CH₃C(C)CH/Ru(101̄5) | rev-vdW-DF2 (remark: this method missed its lab check) | formation energy referenced to gas-phase CH₄ and H₂ 2.42 eV
single Ta atom on freestanding 1H-WSe₂ monolayer with one Se vacancy in the top Se layer | rev-vdW-DF2 on r²SCAN+rVV10 geometries (remark: the same calculation in r2SCAN+rVV10 missed its lab check) | adsorption energy at the most stable site, relative to the isolated atom (positive = bound) 6.06 eV | energy at the top of the pass-through barrier, relative to the atom far from the sheet -1.38 eV | energy change from an adatom on the pristine sheet to the most stable site -4.24 eV | energy difference between the penetration transition state and an adatom on the pristine sheet, positive if the transition state is higher 0.44 eV
Mo(110), with half a layer of O in threefold hollows (2×1), F atom (in F4Mo; bonded to Mo; one of 3 alike) of reacted MoF6 (split into F4Mo (on Mo and O) and 2 × F (on Mo)), coverage 0.89 per nm² | r²SCAN on r²SCAN+rVV10 geometries (remark: other products may be lower) | ground-state Bader charge of F -0.56 e | Bader charge of F with the core hole (hole charge included) 0.04 e | adsorbate's uptake of Bader electrons in response to core ionisation (overstates the charge transfer) 0.77 | full span of initial-state F 1s XPS shifts within the set of like atoms (highest − lowest) 0.52 eV
moly disilicide (MoSi₂) (I4/mmm), free-standing wire, 1.65 nm across and running along [110],, 72 atoms per repeat, as Mo24Si48, 300 K, current along the wire | PBEsol on rescaled r²SCAN geometries (remark: not checked against measurements; the k-mesh may miscount a channel) | ballistic conductance at E − EF = -0.2 eV 6.09 G₀ | ballistic conductance at E − EF = -0.1 eV 5.58 G₀ | ballistic conductance at E − EF = +0.1 eV 6.39 G₀ | ballistic conductance at E − EF = +0.2 eV 8.33 G₀
bare Cu(111), reaction WCl5 → WCl4* + Cl* (dissociative adsorption), 0.88 nm² cell | r²SCAN+rVV10 | TS bond length of the W–Cl bond that is cleaved 3.20 Å | lower bound on the TS imaginary frequency 73 1/cm
rhodium adatom on tungsten (211) | DFT-PBEsol (remark: the same calculation in r2SCAN+rVV10 missed its lab check on metal adatoms) | adsorption energy referenced to the isolated gas-phase atom (negative if bound) -7.305 eV
reaction of HF with the arsenic-doped oxide model cluster SiF₃-OAs(OH)₂ in water that breaks the Si–O bond, 3 further explicit waters, etchant at 1 mol/L, associative path | ωB97M-V/C-PCM//B3LYP-D4 (remark: this method missed its lab check; a structure keeps a stray imaginary mode) | G(INT4, adduct) − G(separated reactants) at 25 °C 24.7 kJ/mol
hydroxylated α-cristobalite SiO₂(101) (4.9 OH/nm², single silanols), etch step (*O)3Si(SH) + HF(g) + H2O(g) → (*O)3SiF + H2O(g) + H2S(g) (HF replacing SH, with H2O as the proton's relay), 1.63 nm² cell | transition-state theory on RPBE//r²SCAN+rVV10 (remark: r2SCAN+rVV10 missed its lab check on barriers) | log₁₀ of the surface reaction rate constant k (s⁻¹) from the adsorbed state at 25 °C -12.6 | log₁₀ of the surface reaction rate constant k (s⁻¹) from the adsorbed state at 250 °C -2.4 | log₁₀ of the surface reaction rate constant k (s⁻¹) from the adsorbed state at 600 °C 3.0
non-crystalline InGaZnO₄ formed by cooling at 270 kelvin per picosecond, Zn atom (neighbours O at 1.99, 2.00 and 2.17 Å; H at 1.73 Å; nearest metal Zn at 2.72 Å; 1.73 Å from the defect) at an O vacancy holding one H (charge -1; as H on metal; the missing O was bonded to 2 In and 2 Zn; nearest metals Zn at 1.8 Å, In at 2.1 Å, Zn at 2.1 Å, In at 2.4 Å and Ga at 3.3 Å) | r²SCAN ΔSCF (remark: not checked against measurements; a learned potential made the glass; it may ionize in a larger cell; metals trap two of the electrons, and in HSE06 such forms are almost never as stable as charge +1; without the cell's charged background, about 0.2 eV higher per unit of positive charge) | ΔBE(Zn 2p) relative to the Zn mean in the defect-free film 0.25 eV
oxidative addition reaction Ni(PF₃)₃ + HCl → NiHCl(PF₃)₃ in the gas phase | PW6B95-D3(BJ)//ωB97X-D3(BJ) (remark: the same calculation in ωB97M-V missed its lab check on activation energies) | activation enthalpy ΔH‡ at 298 K for the singlet pathway from isolated reactants 14.4 kJ/mol
Na–Lu pair (neutral atoms, isolated), lowest electronic state found, spin-unrestricted | scalar-relativistic CCSD(T) (remark: unlike r2SCAN's) | 2M_S at R = 2.8 Å 0.00 | 2M_S at R = 3 Å 0.00
gas-phase dissociation Ru(allyl)Cl(CO)⁺ → Ru(allyl)(CO) + Cl⁺ | ωB97M-V//ωB97X-D3(BJ) (remark: not checked against measurements) | dissociation energy D_0 8.69 eV